First-principles data

r²SCAN+rVV10 run on bulk crystalline MgCl₂ (space group R-3m), etch reaction MgCl2(s) + HNMe2(g) → MgCl(NMe2)(g) + HCl(g) finished: ΔE_overall per atom removed = 4.35 eV